DFT results

Crystal & Space group & System & Method & Typical d$_{NN}$(Lu–Lu) [Å] & Typical d$_{NN}$(Lu→Al) [Å] & Typical d$_{NN}$(Al–Al) [Å] \\
\hline
Al$_{2}$Lu & Fd$\bar{3}$m & Lu randomly substituted for Al, defect-to-lattice-site ratio 5.9:100, corresponding to 9% of the aluminum positions & PBEsol & 3.28 & 3.16 & 2.70 \\
Al$_{3}$Lu & Pm$\bar{3}$m & Lu randomly substituted for Al, defect-to-lattice-site ratio 5.8:100, corresponding to 8% of the aluminum positions & PBEsol & 3.12 & 2.93 & 2.87 \\